{"compound": "unsupported 6-cation-layer (100) slab cleaved from ferroelectric o-Hf0.5Zr0.5O2 (Pca21)", "system": "P ∥ c, alternating Hf/Zr planes, 2 NH3(ads)/26 Å² on each face", "method": "r2SCAN+rVV10", "remark": "not checked against measurements", "mean cation Bader charge QB in cation layer 1 from the positively polarised surface [e]": 2.62, "mean cation Bader charge QB in cation layer 2 from the positively polarised surface [e]": 2.66, "mean cation Bader charge QB in cation layer 3 from the positively polarised surface [e]": 2.67, "mean cation Bader charge QB in cation layer 4 from the positively polarised surface [e]": 2.67, "mean cation Bader charge QB in cation layer 5 from the positively polarised surface [e]": 2.67, "mean cation Bader charge QB in cation layer 6 from the positively polarised surface [e]": 2.62}